First-principles data

compound, case, method, remark, result
CHCHCCHCH(a) → CHCHCCH(a) + CH(a) on the molybdenum (110) surface, -, harmonic transition-state theory on optB88-vdW//rev-vdW-DF2, the same calculation in rev-vdW-DF2 missed its lab check on barriers, "200 °C forward rate constant, log10(k/s⁻¹) 6.6; 300 °C forward rate constant, log10(k/s⁻¹) 7.7; 400 °C forward rate constant, log10(k/s⁻¹) 8.6; 300 °C reverse rate constant per site at unit coverages, log10(k/s⁻¹) 1.2"
hydrogenation of hfac* by N2H4* to hfacH* and NH2NH* on Ru(0001), "Hhfac: hexafluoroacetylacetone (enol), hfac: hexafluoroacetylacetonate", harmonic transition-state theory on rev-vdW-DF2, this method missed its lab check on barriers; a lower minimum lies just before the saddle, "log10 of the site-normalized forward rate constant in s⁻¹ at unit coverages, 200 °C 9.7; log10 of the site-normalized forward rate constant in s⁻¹ at unit coverages, 300 °C 10.2; log10 of the site-normalized forward rate constant in s⁻¹ at unit coverages, 400 °C 10.5"
"*SiBr3I → *SiBr2I + *Br on t-WSi2(112) (tetragonal phase, Si-terminated)", -, harmonic transition-state theory on optB88-vdW//rev-vdW-DF2, "the same calculation in rev-vdW-DF2 missed its lab check on barriers; an adsorbate has partly split; the barrier may be far too high, as the path may not begin at the reactant's lowest pose; the saddle is mainly another motion than the bond's breaking", "200 °C forward rate constant, log10(k/s⁻¹) 5.1; 300 °C forward rate constant, log10(k/s⁻¹) 6.3; 400 °C forward rate constant, log10(k/s⁻¹) 7.3"
reaction Al(N(CH3)2)(dmap)* → Al(dmap)* + N(CH3)2* on Al-terminated θ-CuAl2(001), dmap: 1-dimethylamino-2-propoxide, harmonic transition-state theory on r2SCAN+rVV10//rev-vdW-DF2, the same calculation in rev-vdW-DF2 missed its lab check on barriers; the saddle has no imaginary mode on a rigid slab, "200 °C forward rate constant, log10(k/s⁻¹) 4.6; 300 °C forward rate constant, log10(k/s⁻¹) 6.2; 400 °C forward rate constant, log10(k/s⁻¹) 7.3; 300 °C reverse rate constant per site at unit coverages, log10(k/s⁻¹) 5.7"
the reaction SiH2Cl2* → SiHCl2* + H* on Si-terminated NiSi2(111), -, harmonic transition-state theory on rev-vdW-DF2, this method missed its lab check on barriers, "200 °C forward rate constant, log10(k/s⁻¹) 7.4; 300 °C forward rate constant, log10(k/s⁻¹) 8.2; 400 °C forward rate constant, log10(k/s⁻¹) 8.8; 300 °C reverse rate constant per site at unit coverages, log10(k/s⁻¹) 2.2; log₁₀ of the surface reaction probability per collision from the gas phase at 300 °C -4.7"
reaction IrCp(CO)2* → Ir(CO)2* + (Cp)* on Si-terminated IrSi(011) (axes b < a < c), -, harmonic transition-state theory on RPBE//rev-vdW-DF2, -, "200 °C forward rate constant, log10(k/s⁻¹) 12.8; 300 °C forward rate constant, log10(k/s⁻¹) 12.9; 400 °C forward rate constant, log10(k/s⁻¹) 13.0; 300 °C reverse rate constant per site at unit coverages, log10(k/s⁻¹) 1.0; log₁₀ of the surface reaction probability per collision from the gas phase at 300 °C -3.5"
reaction Ir(EtCp)(chd)* → Ir(EtCp)* + chd* on Ir(211), "chd: 1,3-cyclohexadiene", harmonic transition-state theory on r2SCAN+rVV10//rev-vdW-DF2, the same calculation in rev-vdW-DF2 missed its lab check on barriers; no saddle was found on the path, "200 °C forward rate constant, log10(k/s⁻¹) 5.7; 300 °C forward rate constant, log10(k/s⁻¹) 7.2; 400 °C forward rate constant, log10(k/s⁻¹) 8.3; 300 °C reverse rate constant per site at unit coverages, log10(k/s⁻¹) -7.2; log₁₀ of the surface reaction probability per collision from the gas phase at 300 °C 0.0"
dissociation of adsorbed MoOCl3 into adsorbed MoCl3 and O on Mo/Si-terminated tetragonal MoSi2(110), -, harmonic transition-state theory on optB88-vdW//rev-vdW-DF2, "the same calculation in rev-vdW-DF2 missed its lab check on barriers; no saddle, as the path falls straight to the products", "200 °C forward rate constant, log10(k/s⁻¹) 5.5; 300 °C forward rate constant, log10(k/s⁻¹) 6.7; 400 °C forward rate constant, log10(k/s⁻¹) 7.6; 300 °C reverse rate constant per site at unit coverages, log10(k/s⁻¹) 8.5; log₁₀ of the surface reaction probability per collision from the gas phase at 300 °C 0.0"
the reaction BH3* + Cl* → BH2* + HCl* on Rh(111) precovered with 4.0 Cl per nm², 1.01 nm² cell, harmonic transition-state theory on RPBE//rev-vdW-DF2, "only an estimate, as no saddle converged", "log10 of the site-normalized forward rate constant in s⁻¹ at unit coverages, 200 °C 5.2; log10 of the site-normalized forward rate constant in s⁻¹ at unit coverages, 300 °C 6.7; log10 of the site-normalized forward rate constant in s⁻¹ at unit coverages, 400 °C 7.8"
SiHI2* dissociation to SiHI* + I* on the NiSi(111) surface exposing both Ni and Si, -, harmonic transition-state theory on RPBE//rev-vdW-DF2, -, "200 °C forward rate constant, log10(k/s⁻¹) 11.2; 300 °C forward rate constant, log10(k/s⁻¹) 11.5; 400 °C forward rate constant, log10(k/s⁻¹) 11.7; 300 °C reverse rate constant per site at unit coverages, log10(k/s⁻¹) 4.7"
elementary step SiH2F* → SiHF* + H* on the Si-terminated (011) surface of PtSi (axes b < a < c), -, harmonic transition-state theory on rev-vdW-DF2, this method missed its lab check on barriers, "200 °C forward rate constant, log10(k/s⁻¹) 7.8; 300 °C forward rate constant, log10(k/s⁻¹) 8.5; 400 °C forward rate constant, log10(k/s⁻¹) 9.0; 300 °C reverse rate constant per site at unit coverages, log10(k/s⁻¹) 6.0"
elementary step C2H2_ad → 2 CH_ad on Si-terminated Mo3Si(110), -, harmonic transition-state theory on RPBE//rev-vdW-DF2, -, "200 °C forward rate constant, log10(k/s⁻¹) 3.1; 300 °C forward rate constant, log10(k/s⁻¹) 4.9; 400 °C forward rate constant, log10(k/s⁻¹) 6.2; 300 °C reverse rate constant per site at unit coverages, log10(k/s⁻¹) 7.8; log₁₀ of the surface reaction probability per collision from the gas phase at 300 °C 0.0"